Compound	Space group	Theory	Result
ZrVAl	Amm2, #38	r²SCAN	electrons per atom (filled shells, Zr 4d) 3.1; band centre from the Fermi level (filled shells, Zr 4d) -1.47 eV; electrons per atom (filled shells, V 3d) 3.9; band centre from the Fermi level (filled shells, V 3d) -1.31 eV; electrons per atom (filled shells, Al 3p) 2.5; band centre from the Fermi level (filled shells, Al 3p) -2.74 eV
BiSnS2Cl	C2/m, #12	r²SCAN+rVV10	electrons per atom (filled shells, S 3p) 4.6; band centre from the valence band top (filled shells, S 3p) -3.39 eV; electrons per atom (filled shells, Cl 3p) 5.5; band centre from the valence band top (filled shells, Cl 3p) -3.71 eV
C12H17NO5S	P-1	r²SCAN+rVV10	electrons per atom (filled shells, N 2p) 4.1; band centre from the valence band top (filled shells, N 2p) -4.08 eV; electrons per atom (filled shells, S 3p) 1.7; band centre from the valence band top (filled shells, S 3p) -6.41 eV
RbInGa2Br8	P-3, #147	r²SCAN+rVV10	electrons per atom (filled shells, Rb 4p) 6.0; band centre from the valence band top (filled shells, Rb 4p) -10.27 eV; electrons per atom (filled shells, In 5s) 2.0; band centre from the valence band top (filled shells, In 5s) -2.06 eV; electrons per atom (filled shells, In 5p) 0.8; electrons per atom (filled shells, Ga 4s) 1.0
PbPtF6	R-3m, #166	r²SCAN	electrons per atom (filled shells, F 2p) 5.5; band centre from the valence band top (filled shells, F 2p) -3.62 eV
C9H13N3O	P-1, #2	r²SCAN+rVV10	electrons per atom (filled shells, N 2p) 3.7; band centre from the valence band top (filled shells, N 2p) -6.04 eV
Sc8P3Te3S	R-3m, #166	r²SCAN	electrons per atom (filled shells, Te 5p) 4.7; band centre from the Fermi level (filled shells, Te 5p) -3.98 eV; electrons per atom (filled shells, S 3p) 4.8; band centre from the Fermi level (filled shells, S 3p) -5.40 eV
NaGeTaO5	C2/c	r²SCAN	electrons per atom (filled shells, Ge 4s) 0.5; band centre from the valence band top (filled shells, Ge 4s) -6.95 eV; electrons per atom (filled shells, Ge 4p) 0.9; band centre from the valence band top (filled shells, Ge 4p) -3.89 eV; electrons per atom (filled shells, Ta 5d) 2.3; band centre from the valence band top (filled shells, Ta 5d) -3.43 eV
Ti3Mn	P4/mmm, #123	r²SCAN	electrons per atom (filled shells, Ti 3d) 3.0; band centre from the Fermi level (filled shells, Ti 3d) -1.36 eV; electrons per atom (filled shells, Mn 3d) 6.1; band centre from the Fermi level (filled shells, Mn 3d) -1.39 eV
RbCoTeO6	P312, #149	r²SCAN+U	electrons per atom (filled shells, Rb 4p) 6.0; band centre from the valence band top (filled shells, Rb 4p) -7.82 eV; electrons per atom (filled shells, Co 3d) 6.8; band centre from the valence band top (filled shells, Co 3d) -4.29 eV; electrons per atom (filled shells, Te 5s) 0.7; band centre from the valence band top (filled shells, Te 5s) -8.98 eV
K4B2O5	C2/c, #15	r²SCAN	electrons per atom (filled shells, K 3p) 6.0; band centre from the valence band top (filled shells, K 3p) -12.45 eV; electrons per atom (filled shells, B 2p) 1.1; band centre from the valence band top (filled shells, B 2p) -3.86 eV; electrons per atom (filled shells, O 2p) 5.1; band centre from the valence band top (filled shells, O 2p) -2.18 eV
Mg4AuIn2	I4/mmm, #139	r²SCAN	electrons per atom (filled shells, Au 5d) 9.8; band centre from the Fermi level (filled shells, Au 5d) -5.31 eV; electrons per atom (filled shells, In 5s) 1.5; band centre from the Fermi level (filled shells, In 5s) -5.48 eV; electrons per atom (filled shells, In 5p) 2.9; band centre from the Fermi level (filled shells, In 5p) -2.93 eV